First-principles data

Compound & Space group & System & Method & Remark & Surface formation energy [J m-2] \\
\hline
NaMnSi$_2$O$_6$ clinopyroxene & - & (001) facet, thickness t = 10.4 Å & DFT (PBEsol) & - & 1.2 \\
MnFe$_2$Co$_8$Ni & Cmm2, No. 35 & (010) facet, thickness t = 5.2 Å & DFT (r2SCAN) & doubtful: it includes the strain energy of another functional's geometry & 2.3 \\
Rb2Au2SeTe & Amm2 & (010) surface, 3.5 Å film & DFT (PBEsol) & doubtful: the cells may differ in a second way, such as a distortion that only some of them made, so their differences needn't come from the stated change & 0.2 \\
TiRuFeGe & F$\bar{4}$3m, No. 216 & (110) facet, thickness t = 10.4 Å & DFT (PBEsol) & - & 2.5 \\
Ta$_4$IrCo & P4/mcc, No. 124 & (101) facet, thickness t = 9.8 Å & DFT (r2SCAN) & - & 2.8 \\
RhPtNi$_2$ & I$\bar{4}$m2, No. 119 & (100) facet, thickness t = 3.6 Å & optB88-vdW & doubtful: it includes the strain energy of another functional's geometry & 2.4 \\
KCl$_2$ & C2/m, No. 12 & (010) facet, thickness t = 8.6 Å & HSE12 & doubtful: it includes the strain energy of another functional's geometry & 0.3 \\
Fe$_2$PtAu & P4/mmm, No. 123 & (110) facet, thickness t = 5.7 Å & SevenNet-l3i5 (machine-learned potential) & - & 2.0 \\
Mg5In2Sn2 & C2/m & (001) surface, 12.4 Å film & SOGGA & doubtful: it includes the strain energy of another functional's geometry & 0.7 \\
FeCo$_4$Ni$_8$ & C2/m, No. 12 & (100) facet, thickness t = 7.8 Å & hybrid DFT (HSE06) & doubtful: it includes the strain energy of another functional's geometry & 2.0 \\
Ag$_2$ClF$_2$ & Fddd, No. 70 & (001) facet, thickness t = 7.1 Å & r²SCAN+D3(BJ)-ATM & - & 0.3 \\
RhPt8Al2 & C2/m & (001) surface, 5.9 Å film & WC & doubtful: it includes the strain energy of another functional's geometry & 2.1 \\